Simulation summary

1. Ba2Mg2As2O in P63/mmc: GGA-PBEsol formation energy per atom -1.51 eV per atom
2. SiAsH in #156, on the lattice of SiPH: HSE06+D3(BJ) theoretical bandgap energy 2.31 eV
3. ordered Ga1.5Al0.5NP in #8, +1.5% uniaxial strain along [010]: GGA-PBEsol softest optical mode frequency at q = 0 (negative if unstable) 78.62 cm⁻¹
4. MnFe2 in #63, +2.4% biaxial strain in the (100) plane: r²SCAN average volume per atom 10.3 A^3/atom
5. YSc2InN4 in Pmmm, +1.5% biaxial strain in the (010) plane: TM theoretical bandgap energy 0.73 eV
6. Na2CaHfTe4 in #10, -2.4% biaxial strain in the (001) plane, other dimensions held: r²SCAN E_strain 9.798 meV/atom, average in-plane stress (tensile positive) -2.251 GPa
7. HfIr2Ga in #139: vdW-DF-cx softest optical mode frequency at q = 0 (negative if unstable) 125.8 cm⁻¹
8. AlB2P2As in #44, -0.5% biaxial strain in the (100) plane: LC-ωPBE theoretical minimum direct band gap 6.146 eV
9. Sr2Ti2SnO8 in #12: MACE-MPA-0 (machine-learned potential) average volume per atom 14.3 A^3/atom
10. AgRhPbS4 in Imma: r²SCAN softest optical mode frequency at q = 0 (negative if unstable) 46.95 cm⁻¹, average lattice thermal conductivity at 300 K 2.867 W/(m·K), lattice thermal conductivity (κ_xx + κ_yy + κ_zz)/3 at 300 K with one isotope per element 2.875 W/(m·K)
11. ordered Hf0.75Zr0.25GeSb in #107, at 4 GPa: r²SCAN average volume per atom 20.1 A^3/atom
12. ordered Mg0.25Hg0.5Zn0.25Te in #25: HSE12 theoretical bandgap energy 1.41 eV
13. Hf2ZrVZn2Ga2 in C222: HSE DOS within ~0.4 eV of E_F 0.462 states/eV per atom, maximum zone-centre phonon frequency ω_max of the modelled cell 239.9 cm⁻¹, enthalpy of mixing ΔH_mix from the I-4m2 end members HfZrZnGa and HfVZnGa 29.45 meV/atom
14. Ti2Nb4N3 in Cm: PET-OMAD-S (machine-learned potential) formation energy per atom -1.23 eV per atom
15. CaGa2S2Te2 in #5: HISS (remark: without LO-TO splitting) highest Γ-point phonon frequency 371 cm⁻¹
16. rock-salt hafnium monocarbide: r²SCAN average volume per atom 12.4 A^3/atom
17. Sc3In2AgSe8 in R3m: MACE-MPA-0 (machine-learned potential) elastic tensor component C44 11.50 GPa, ν_VRH 0.369, aggregate compressional wave velocity V_P 3.771 km s⁻¹, polycrystalline transverse sound velocity 1.718 km s⁻¹, Debye temperature derived from elastic moduli 193.8 K
18. NiIn2 in Fm-3m, on the lattice of AuIn2: r²SCAN-L DOS within ~0.2 eV of E_F 0.590 states/eV per atom, Fermi-surface average of v_F 7.716 10⁵ m/s, max. atomic spin moment m_s 0.003 μB
19. BaLa2Cd in P4mm: r²SCAN (ρλ)_c 25.45 10⁻¹⁶ Ω m²
20. CsRbCdZn2O4 in #8: GGA-PBEsol direction-averaged optical dielectric constant 4.272, polarization-averaged long-wavelength refractive index 2.067
21. SrAg2SiS3Se in #1: HSE average volume per atom 23.0 A^3/atom
22. wurtzite cadmium(II) oxide: HISS+SOC theoretical minimum direct band gap 1.866 eV; vs observed: CdO (phase not stated): smallest direct gap 2.28 eV (100 K, thermoreflectance)
23. KBaHgSb in F-43m: LDA theoretical minimum direct band gap 1.102 eV
24. Ru2Al3 in #139: HSE (remark: without LO-TO splitting) highest Γ-point phonon frequency 418 cm⁻¹
25. Mg2GaSi in #38, -1.5% uniaxial strain along [100]: r²SCAN (remark: without LO-TO splitting) highest Γ-point phonon frequency 348 cm⁻¹
26. Sc3Ir2In in #123: LDA DOS within ~0.2 eV of E_F 0.408 states/eV per atom
27. K2Mg2Si2O7 in #162: r²SCAN formation energy per atom -2.82 eV per atom
28. ScHfCu2 in #139: PET-OMat-S (machine-learned potential) formation energy per atom -0.18 eV per atom
29. MgPSe2Br in #12: r²SCAN (remark: doubtful) hole eff. mass (directional harmonic avg.) 0.895 m_0
30. Fe5Pt in #65: PET-OMat-S (machine-learned potential) (remark: without LO-TO splitting) highest Γ-point phonon frequency 278 cm⁻¹
31. Co in Pm-3n: HSE12 (remark: doubtful: the run may have ended in a false, metastable or unconverged electronic or spin state; without LO-TO splitting) highest Γ-point phonon frequency 475 cm⁻¹
32. ZnIn2SnSb4 in #121: PBEsol+D3(BJ) formation energy per atom 0.03 eV per atom